DFT results

At the DFT-LDA level, a sheet of Sb4Se3Te3 (-1.5% biaxial strain in its plane) shows a calculated band gap of 0.35 eV.